Ni2AuSe4 (P-1) by DFT (r2SCAN) → net moment 0.00 μB/atom
Ga3MnLa (No. 221) by DFT (r2SCAN) → net moment 0.00 μB/atom
SnEu2S4 (No. 55) by r²SCAN+rVV10 → net moment 0.00 μB/atom
orthorhombic TiGd2O5 by DFT (r2SCAN) → net moment 0.44 μB/atom
Al3Cr2Nb4C3 (No. 15) by DFT (r2SCAN) → net moment 0.00 μB/atom
MnRbAtO6 (No. 149) by DFT (r2SCAN) → net moment 0.00 μB/atom
ScTi2Co2 (I4/mmm) by DFT (r2SCAN) → net moment 0.00 μB/atom
GaIrCoMg (No. 216) by DFT (r2SCAN) → net moment 0.00 μB/atom
VZnF5 (No. 15) by r²SCAN+U → net moment 0.00 μB/atom
AmCo4O8 (No. 12) by r²SCAN+U → net moment 0.38 μB/atom
Au2Cs6O (No. 14) by DFT (r2SCAN) → net moment 0.08 μB/atom
Mn2KCs3Br9 (No. 164) by r²SCAN+U+rVV10 → net moment 0.60 μB/atom